Simulation summary

According to ωB97X-D3(BJ), gaseous SnMe3(OSiMe3)⁻ (doublet, anion of: trimethyl(trimethylsiloxo)tin) (remark: the ion is at best metastable) has a largest C-Sn-O angle of 167 degrees.